DFT results

crystal  system  method  remark  0 K thermochemical limit for the reaction [eV]
gas-phase dissociative ionization e⁻ + Sn(OH)(dmamp) → Sn(dmamp)⁺ + OH + 2 e⁻  dmamp: 1-dimethylamino-2-methyl-2-propoxo  ωB97M-V//ωB97X-D3(BJ)  not checked against measurements  9.53
appearance of H⁺ from gaseous SnH2(CO) under electron impact (co-products: SnH(CO) + 2 e⁻)  -  CCSD(T)//ωB97X-D3(BJ)  not checked against measurements  16.19
gas-phase electron–AuCl(NH3) collision process yielding the Au(NH3)⁺ fragment ion, a neutral Cl atom and 2 free electrons  -  ωB97M-V//ωB97X-D3(BJ)  not checked against measurements  11.02
gas-phase ion-pair formation e⁻ + Mo(tBu)Cl5 → MoCl5⁻ + tBu⁺ + e⁻  -  B2GP-PLYP-D3(BJ)//ωB97X-D3(BJ)  not checked against measurements; the neutral has a lower form  3.23
electron-attachment-induced cleavage of vapor-phase SeO2Br2 into neutral SeO2Br and the atomic bromine anion  -  B2GP-PLYP-D3(BJ)//ωB97X-D3(BJ)  not checked against measurements  -1.79
gas-phase dissociative ionization e⁻ + Ir(allyl)(CO) → Ir(CO)⁺ + allyl + 2 e⁻  -  CCSD(T)//ωB97X-D3(BJ)  not checked against measurements; a large triples correction  11.70
gas-phase ion-pair dissociation e⁻ + NiOBr → NiO⁺ + Br⁻ + e⁻  -  B2GP-PLYP-D3(BJ)//ωB97X-D3(BJ)  not checked against measurements  8.35
gas-phase dissociative ionization e⁻ + SnCl3(StBu) → SnCl3 + StBu⁺ (rearranged) + 2 e⁻  -  PBE0-D3(BJ)//ωB97X-D3(BJ)  not checked against measurements  9.08
gas-phase dissociative electron attachment e⁻ + GeCl(NMe2)2 → GeCl(NMe2)⁻ + NMe2  -  PBE0-D3(BJ)//ωB97X-D3(BJ)  not checked against measurements  0.34
the gas-phase dissociative ionization e⁻ + CF3CH2OH → CF3CH2 + OH⁺ + 2 e⁻  parent molecule: 2,2,2-trifluoroethanol  r2SCAN-D4//ωB97X-D3(BJ)  -  16.74
gas-phase electron-impact dissociative ionization e + GeCl(OH) → GeCl⁺ + OH + 2e  -  CCSD(T)//ωB97X-D3(BJ)  not checked against measurements  11.86
the gas-phase dissociative ionization e⁻ + Mo(allyl)(CO) → Mo(allyl) + CO⁺ + 2 e⁻  -  B2GP-PLYP-D3(BJ)//ωB97X-D3(BJ)  not checked against measurements; a ground state's spin is unsure; spin-contaminated  15.81
the gas-phase ion-pair formation e⁻ + Mo(EtCp)2H → Mo(EtCp)2⁺ + H⁻ + e⁻  -  ωB97M-V//ωB97X-D3(BJ)  not checked against measurements  7.53
TiO⁻ formation by electron attachment to gas-phase TiOCl with loss of a neutral chlorine atom  -  r2SCAN-D4//ωB97X-D3(BJ)  not checked against measurements  3.62
gas-phase dissociative ionization e⁻ + SiCpH → SiH + Cp⁺ + 2 e⁻  -  B2GP-PLYP-D3(BJ)//ωB97X-D3(BJ)  not checked against measurements  11.31
gas-phase ion-pair formation e⁻ + InMe2(CH2Ph) → InMe(CH2Ph)⁺ + CH3⁻ + e⁻  -  PBE0-D3(BJ)//ωB97X-D3(BJ)  not checked against measurements  8.36
gas-phase electron-impact dissociative ionization e + AlF3(C2H4) → AlF3⁺ + C2H4 + 2e  -  ωB97M-V//ωB97X-D3(BJ)  not checked against measurements  14.87
gas-phase ion-pair dissociation e⁻ + Zr(O)H → ZrH⁺ + O⁻ + e⁻  -  B2GP-PLYP-D3(BJ)//ωB97X-D3(BJ)  not checked against measurements  13.29
gas-phase dissociative electron attachment e⁻ + InMe2(NMe3) → InMe(NMe3) + CH3⁻  -  PBE0-D3(BJ)//ωB97X-D3(BJ)  not checked against measurements  1.36
electron-attachment-induced cleavage of vapor-phase MgFCl into neutral MgCl and the atomic fluorine anion  -  PBE0-D3(BJ)//ωB97X-D3(BJ)  not checked against measurements  2.50
gas-phase dissociative ionization e⁻ + WCpH2 → WCpH + H⁺ + 2 e⁻  -  B2GP-PLYP-D3(BJ)//ωB97X-D3(BJ)  not checked against measurements; a ground state's spin is unsure  16.43
gas-phase ion-pair dissociation e⁻ + CH3I → CH2I⁺ + H⁻ + e⁻  -  ωB97M-V//ωB97X-D3(BJ)  not checked against measurements  11.88
the gas-phase dissociative ionization e⁻ + H2Se → SeH + H⁺ + 2 e⁻  -  PBE0-D3(BJ)//ωB97X-D3(BJ)  not checked against measurements  16.87
the gas-phase dissociative electron attachment e⁻ + WF2Cl → WF2⁻ + Cl  -  B2GP-PLYP-D3(BJ)//ωB97X-D3(BJ)  not checked against measurements; a ground state's spin is unsure  2.97
gas-phase dissociative ionization e⁻ + AlMe2(OAc) → AlMe2 + OAc⁺ (rearranged) + 2 e⁻  -  CCSD(T)//ωB97X-D3(BJ)  not checked against measurements  13.76
gas-phase electron-impact dissociative ionization e + BF(OH)2 → BF(OH)⁺ + OH + 2e  -  PBE0-D3(BJ)//ωB97X-D3(BJ)  not checked against measurements  13.88
gas-phase dissociative ionization e⁻ + AsHEt → AsEt + H⁺ + 2 e⁻  -  B2GP-PLYP-D3(BJ)//ωB97X-D3(BJ)  not checked against measurements  16.40
gas-phase ion-pair formation e⁻ + TeH(OSiMe3) → Te(OSiMe3)⁺ + H⁻ + e⁻  -  PBE0-D3(BJ)//ωB97X-D3(BJ)  not checked against measurements  9.76
the gas-phase dissociative electron attachment e⁻ + CH2FCHF → CH2FCF + H⁻  parent molecule: 1,2-difluoroethyl radical  r2SCAN-D4//ωB97X-D3(BJ)  not checked against measurements  3.38
gas-phase ion-pair dissociation e⁻ + TaFCl4 → TaCl4⁺ + F⁻ + e⁻  -  ωB97M-V//ωB97X-D3(BJ)  not checked against measurements  9.19
gas-phase dissociative electron attachment e⁻ + Rh(Me-amd)(cod) → Rh(Me-amd)⁻ + cod  Me-amd: N,N'-dimethylacetamidinato, cod: 1,5-cyclooctadiene  ωB97M-V//ωB97X-D3(BJ)  not checked against measurements; a ground state's spin is unsure  3.28
the gas-phase dissociative electron attachment e⁻ + ZrCl4 → ZrCl3 + Cl⁻  -  r2SCAN-D4//ωB97X-D3(BJ)  not checked against measurements  1.37